Computed values

formula & functional & remark & result \\
\hline
cubic cadmium sulfide (111)A with a strontium(10-10) overlayer & r²SCAN+rVV10 with HSE06 band edges & this method failed a lab check: a barrier's change between two metals on one substrate & electron injection barrier 0.429 eV; hole injection barrier 1.68 eV \\
gold(100) on AuSn4(010) & r²SCAN+rVV10 & - & work of separation 1.62 J m-2; smallest cross-interface atomic separation 2.88 Å; work function difference (film minus the substrate) 0.825 eV \\
calcium hydride bromide (001) on monoclinic gallium oxide (100) & r²SCAN+rVV10 & - & work of separation 0.260 J m-2; smallest cross-interface atomic separation 3.19 Å; potential step due to the interface dipole -0.0349 eV \\
vertical magnesium bromide/germanium selenide heterostructure of monolayers & r²SCAN+rVV10 & - & binding energy per unit area 12.7 meV Å⁻²; interlayer distance d 3.54 Å; interface dipole barrier -0.138 eV \\
ruthenium dioxide (110) on calcium scandate (001) & r²SCAN+rVV10 & this method failed a lab check: work of separation & work of separation 0.980 J m-2 \\
magnesium fluoride (110)/Bi2Te2Se(0001) interface & r²SCAN+rVV10 with HSE06 band edges & - & valence band discontinuity ΔE_v (positive if higher in the film) -5.91 eV; conduction band discontinuity ΔE_c (positive if higher in the film) 3.42 eV \\
P4/nmm LaSF(101) on C2/c Li3TaO4(010), fit 4 & r²SCAN+rVV10 & - & work of separation 0.663 J m-2; smallest cross-interface atomic separation 1.92 Å; potential step due to the interface dipole 0.866 eV \\
Fm-3m Pt(100) on I4/mmm Sr2TiO4(001), fit 2 & r²SCAN+rVV10 & - & smallest cross-interface atomic separation 2.10 Å; potential step due to the interface dipole 3.56 eV \\